Computed values

C$_{11}$H$_{9}$NO$_{4}$ (space group P$\bar{1}$) | r²SCAN+rVV10 shifted to the HSE06 gap | long-wavelength refractive index 1.83 | high-frequency dielectric constant 3.33 | refractive index at a wavelength of 589 nm 1.91 | optical birefringence (λ → ∞) 0.397 | birefringence at a wavelength of 589 nm 0.497 | V$_{d}$ 11
zinc diazide (Zn(N$_{3}$)$_{2}$) (space group C2) | r²SCAN shifted to the HSE06 gap | long-wavelength refractive index 1.86 | high-frequency dielectric constant 3.44 | refractive index at a wavelength of 589 nm 1.90 | optical birefringence (λ → ∞) 0.641 | birefringence at a wavelength of 589 nm 0.700 | V$_{d}$ 25
LuWO$_{4}$Cl (space group C2/m) | r²SCAN shifted to the HSE06 gap | long-wavelength refractive index 1.92 | high-frequency dielectric constant 3.69 | refractive index at a wavelength of 589 nm 1.96 | optical birefringence (λ → ∞) 0.088 | birefringence at a wavelength of 589 nm 0.095 | V$_{d}$ 36
C$_{12}$H$_{12}$CdN$_{12}$ (space group P$\bar{1}$) | r²SCAN+rVV10 shifted to the HSE06 gap | long-wavelength refractive index 1.68 | high-frequency dielectric constant 2.84 | refractive index at a wavelength of 589 nm 1.71 | optical birefringence (λ → ∞) 0.377 | birefringence at a wavelength of 589 nm 0.404 | V$_{d}$ 39
AgMn(PO$_{4}$)$_{2}$ (space group C2/m) | r²SCAN+U shifted to the HSE06 gap | long-wavelength refractive index 2.17 | high-frequency dielectric constant 4.71 | refractive index at a wavelength of 589 nm 2.51 | optical birefringence (λ → ∞) 0.277 | birefringence at a wavelength of 589 nm 0.591 | E$_{onset}$ (direct absorption, α = 1/μm) 2.13 eV
antiperovskite Li$_{3}$HTe | r²SCAN shifted to the HSE06 gap | long-wavelength refractive index 2.39 | high-frequency dielectric constant 5.69 | refractive index at a wavelength of 589 nm 2.53 | V$_{d}$ 13 | E$_{onset}$ (direct absorption, α = 1/μm) 4.54 eV | calculated absorption edge offset above E$_{g}$ 0.92 eV
KLi$_{2}$Sb$_{3}$S$_{6}$ (space group C2/m) | r²SCAN shifted to the HSE06 gap | long-wavelength refractive index 2.91 | high-frequency dielectric constant 8.47 | refractive index at a wavelength of 589 nm 3.38 | optical birefringence (λ → ∞) 0.356 | birefringence at a wavelength of 589 nm 0.651 | E$_{onset}$ (direct absorption, α = 1/μm) 1.92 eV
ferrous selenate (FeSeO$_{4}$) (space group Pmn2$_{1}$) | r²SCAN+U shifted to the HSE06 gap | long-wavelength refractive index 1.89 | high-frequency dielectric constant 3.55 | refractive index at a wavelength of 589 nm 1.93 | optical birefringence (λ → ∞) 0.088 | birefringence at a wavelength of 589 nm 0.098 | V$_{d}$ 29